crystal & space group & system & functional & N(E) within ~0.4 eV of EF [states/eV per atom] \\
\hline
trigonal AlCNNb & P3m1 & neutral Nb vacancy defect (next to 4 C), 36-atom supercell & r2SCAN & 0.317 \\